{"formula": "Zr4Ru", "sg": "R-3m", "xc": "GGA-PBEsol", "lowest optical phonon at the zone centre (negative if imaginary) [cm⁻¹]": 113.3, "reflectance at 589 nm [%]": 58.38, "refractive index at 589 nm": 3.591, "refractive index at 193 nm": 0.915, "extinction coefficient at 193 nm": 2.436}
{"formula": "CrZn3", "sg": "I4/mmm", "xc": "GGA-PBEsol", "lowest optical phonon at the zone centre (negative if imaginary) [cm⁻¹]": 113.2}
{"formula": "Ga4Sb3N", "sg": "Pm-3m", "xc": "GGA-PBEsol", "lowest optical phonon at the zone centre (negative if imaginary) [cm⁻¹]": -276.6}
{"formula": "V3NbRu2", "sg": "P4/mmm", "xc": "GGA-PBEsol", "lowest optical phonon at the zone centre (negative if imaginary) [cm⁻¹]": 80.58}
{"formula": "Cs4Au2PBi", "sg": "Amm2", "xc": "GGA-PBEsol", "lowest optical phonon at the zone centre (negative if imaginary) [cm⁻¹]": 24.18, "onset of strong absorption (10 per μm) [eV]": 1.514, "reflectance at 589 nm [%]": 35.48, "refractive index at 589 nm": 3.547, "extinction coefficient at 589 nm": 1.147, "refractive index at 193 nm": 1.161}
{"formula": "Ag2ZnSiTe4", "sg": "I-4", "xc": "PET-OMat-S+D3(BJ) (machine-learned potential)", "lowest optical phonon at the zone centre (negative if imaginary) [cm⁻¹]": 14.80}
{"formula": "InAl5SbAs5", "sg": "Pmm2", "xc": "GGA-PBEsol", "lowest optical phonon at the zone centre (negative if imaginary) [cm⁻¹]": 36.61}
{"formula": "Zn3SbI3", "sg": "Pm", "xc": "SG4", "lowest optical phonon at the zone centre (negative if imaginary) [cm⁻¹]": 28.63}
{"formula": "Cd3MgS2Te2", "sg": "Pm", "xc": "MACE-MPA-0 (machine-learned potential)", "lowest optical phonon at the zone centre (negative if imaginary) [cm⁻¹]": 34.07}
{"formula": "wurtzite cadmium monoxide", "case": "uniaxial [11-20] strain of -1%", "xc": "GGA-PBEsol", "lowest optical phonon at the zone centre (negative if imaginary) [cm⁻¹]": 52.78}
{"formula": "Hf2TiV2Se10", "sg": "P-3m1", "xc": "rVV10", "lowest optical phonon at the zone centre (negative if imaginary) [cm⁻¹]": 14.03}
{"formula": "Cs2TeCl4Br2", "sg": "I4/mmm", "xc": "PET-OMAD-S (machine-learned potential)", "lowest optical phonon at the zone centre (negative if imaginary) [cm⁻¹]": 27.15}
{"formula": "CuIn4", "sg": "I41/a", "xc": "PET-OMat-S (machine-learned potential)", "lowest optical phonon at the zone centre (negative if imaginary) [cm⁻¹]": 20.49}
{"formula": "BaPb2Te3", "sg": "P-3m1", "xc": "vdW-DF2", "lowest optical phonon at the zone centre (negative if imaginary) [cm⁻¹]": 24.08}
{"formula": "ReFeRhGe", "sg": "F-43m", "xc": "r²SCAN", "remark": "doubtful", "lowest optical phonon at the zone centre (negative if imaginary) [cm⁻¹]": 134.9}
{"formula": "C4H7I2NS2", "sg": "Cc", "case": "uniaxial [010] strain of +2.4%", "xc": "GGA-PBEsol", "lowest optical phonon at the zone centre (negative if imaginary) [cm⁻¹]": 20.29, "mean electronic relative permittivity": 3.858, "long-wavelength refractive index (mean over directions)": 1.964}